First-principles data

According to AM05, NbTaC₂ (P6̄) (+2.25% uniaxial strain along [0001]) has a density of states N(E) averaged over approximately E_F ± 0.4 eV of 0.540 states/eV per atom. According to LDA, Ti₃WO₈ (Cm) (-2.4% biaxial strain in the (001) plane) (remark: doubtful: the cell's symmetry or starting geometry may have kept it from a lower structure) has a density of states N(E) averaged over approximately E_F ± 0.4 eV of 0.309 states/eV per atom, an energy relative to the unstrained structure of 30.47 meV atom⁻¹ and a direction-averaged in-plane stress σ_ip (positive for tension) of 0.397 GPa.